When silver diffusion by exchange with a vacancy in TaSi2 (space group P6_222, #180) (on Si's site, paired with a vacancy of Si, rich limits set by the pure elements or spontaneous vacancies, ignoring other compounds) is calculated with RPBE on r2SCAN geometries (remark: the same calculation in r2SCAN missed its lab check; diffusion in real samples may be far faster), the Ta-rich activation energy for diffusion via equilibrium vacancies is 1.96 eV and the Si-rich activation energy for diffusion via equilibrium vacancies is 2.63 eV.